DFT results

## InGaZnO4 in the amorphous state, Zn atom (bonded to 4 O; 3.84 Å from the defect) at an O vacancy holding one H (charge -1; as H on metal; the missing O was bonded to 1 In and 2 Zn; nearest metals Zn at 1.9 Å, In at 2.2 Å, Zn at 2.4 Å, Ga at 3.0 Å and Zn at 3.5 Å)
LAK on r²SCAN geometries results
remark: such values missed their lab check; a learned potential made the glass; metals trap two of the electrons, and in HSE06 such forms are almost never as stable as charge +1
⁶⁷Zn NQCC (C_Q): 23.6 MHz